DFT (r2SCAN) run on orthorhombic Sr5Pd2Ag (Fmmm), neutral Va_Sr (3-fold site), supercell size: 32 atoms finished: average outward relaxation of the first-neighbor shell around the defect = 0.254 Å, maximum displacement of a host atom from its unrelaxed position = 0.981 Å
r2SCAN+rVV10 run on (10-11)-oriented rhombohedral Ta7V6 surface (R-3m), 8.6 Å thin film finished: mean density of states in a window of roughly ±0.2 eV centred on E_F = 1.164 states/eV per atom
HSE06+D3(BJ) run on triclinic Mo3S3Se2Te (P1), neutral Va_Mo (next to 2 S, 2 Se and 2 Te), supercell size: 36 atoms (remark: doubtful) finished: calculated largest spacing between adjacent energy levels near the Fermi level = 0.365 eV
DFT (PBEsol) run on rhombohedral Rh4CuAl3 (R-3m) finished: mean density of states in a window of roughly ±0.4 eV centred on E_F = 0.379 states/eV per atom
DFT (r2SCAN) run on tetragonal WMoCuAl5 (P4/mmm), neutral Al_W, supercell size: 32 atoms finished: average outward relaxation of the first-neighbor shell around the defect = 0.008 Å, maximum displacement of a host atom from its unrelaxed position = 0.082 Å
DFT (LDA) run on (110)-oriented tetragonal W4Mo5 surface (I4/mmm), 13.3 Å thin film finished: workfunction = 4.94 eV
PBEsol+DMFT run on trigonal SrRu2O6 (P-31m), F_O, 1 out of 18 finished: maximum long-time d-shell magnetic moment in the paramagnetic phase = 2.154 μB, maximum equal-time d-shell moment = 2.527 μB
DFT (r2SCAN) run on trigonal HfTi2C2N (P3m1) finished: V/N = 10.7 A^3/atom
DFT (PBEsol) run on PbTi2SnO6 (Amm2), neutral H interstitial, 30-atom cell finished: maximum displacement of a host atom from its unrelaxed position = 0.407 Å
OFR2 run on MgPt5P (P4/mmm), S substituting for P, 1 in 4 finished: mean density of states in a window of roughly ±0.4 eV centred on E_F = 0.382 states/eV per atom
DFT (PBEsol) run on (110)-oriented tetragonal CoNi5Cu4 surface (P4/mmm), 5.2 Å thin film (remark: doubtful) finished: magnetic moment = 0.44 μ_B/atom
SCAN+rVV10 run on tetragonal lead titanium oxide, Cd_Ti, 1 out of 8 finished: calculated largest spacing between adjacent energy levels near the Fermi level = 2.377 eV, calculated HOMO-LUMO energy gap ΔE_HL = 0.000 eV